DFT results

1. (110) CuPdSc2 surface in P4/mmm, 9.2 Å film: r²SCAN surface formation energy 1.34 J/m^2
2. Hf5ZrVSb2 in Amm2: GGA-PBEsol longitudinal wave velocity of the polycrystalline aggregate 3.987 km/s, polycrystalline shear wave velocity 2.009 km/s, Θ_D (elastic) 244.6 K
3. ScSbO4 in P21/c, (001) surface, 10.5 Å film: GGA-PBEsol valence band maximum below the vacuum level 6.87 eV
4. Al2CrV3C2 in P3m1: LDA near-Fermi-level density of states (DOS, window half-width ≈ 0.2 eV) 0.597 states/eV per atom
5. YSi3 in I4/mmm, W dopant on an Y site (W_Y) (17-fold site), 1 in 8: HSE near-Fermi-level density of states (DOS, window half-width ≈ 0.4 eV) 0.321 states/eV per atom
6. Ru7Zr4Si6 in Im-3m: GGA-PBEsol near-Fermi-level density of states (DOS, window half-width ≈ 0.4 eV) 0.663 states/eV per atom
7. CoIn8 in P31m, neutral In vacancy (next to 9 In), 27-atom cell, In-rich: HSE (remark: doubtful: it includes the strain energy of another functional's geometry) E_form 1.01 eV
8. MgTi3Co4 in R-3m, neutral Ti vacancy (8-fold site), 32-atom cell: GGA-PBEsol (remark: doubtful) total magnetization of the cell 1.574 μ_B